Simulation summary

r²SCAN run on Ni5Pt4Cu (C2/m) finished: elastic stiffness C46 = 8.9 GPa
r²SCAN run on CaUO₈Se₂ (P1̄) finished: elastic stiffness C24 = 6.7 GPa, elastic stiffness C25 = 2.7 GPa, elastic stiffness C26 = -15.8 GPa, elastic stiffness C34 = 1.5 GPa, elastic stiffness C35 = 18.7 GPa, elastic stiffness C36 = 6.9 GPa